Formula  Case  Theory  Remark  Core-level Zn 2p binding-energy shift (relative to its element's mean in the defect-free film) [eV]
a-InGaZnO (In:Ga:Zn = 1:1:4)  Zn atom (with a share of the trapped electrons; neighbours O at 2.03, 2.03 and 2.04 Å; nearest metal Zn at 2.67 Å; 1.66 Å from the defect) at an O vacancy holding one H (charge -1; as H on metal; the missing O was bonded to 1 Ga and 2 Zn; nearest metals Zn at 1.6 Å, Zn at 1.7 Å, Zn at 2.1 Å, Zn at 2.2 Å and Zn at 3.3 Å)  r2SCAN ΔSCF  not checked against measurements; a learned potential made the glass; it may ionize in a larger cell; metals trap two of the electrons, and in HSE06 such forms are almost never as stable as charge +1; includes a lasting rearrangement of the glass; without the cell's charged background, about 0.2 eV higher per unit of positive charge  -0.01
amorphous InGaZnO4 (cooled at 3 K/ps)  Zn atom (with a share of the trapped electrons; neighbours O at 1.96, 2.21 and 2.31 Å; nearest metal Zn at 2.53 Å; 1.57 Å from the defect) at an O vacancy holding one H (charge -1; as H on metal; the missing O was bonded to 2 Ga and 2 Zn; nearest metals Zn at 1.3 Å, Zn at 1.6 Å, Ga at 2.3 Å, In at 2.8 Å and Ga at 3.2 Å)  HSE06 ΔSCF on r2SCAN geometries  not checked against measurements; a learned potential made the glass; it may ionize in a larger cell; metals trap two of the electrons, and in HSE06 such forms are almost never as stable as charge +1; without the cell's charged background, about 0.2 eV higher per unit of positive charge  -0.29
amorphous ternary oxide containing indium and zinc in a mole ratio of 1 to 3  Zn atom (neighbours O at 1.91, 1.93, 1.95 and 1.97 Å; nearest metal Zn at 2.78 Å; 2.51 Å from the defect) at interstitial H (charge +1; as a hydroxyl; nearest metals Zn at 2.4 Å, Zn at 2.5 Å, Zn at 2.5 Å, Zn at 2.5 Å and In at 2.6 Å)  LAK ΔSCF on r2SCAN geometries  not checked against measurements; a learned potential made the glass; without the cell's charged background, about 0.2 eV higher per unit of positive charge  0.13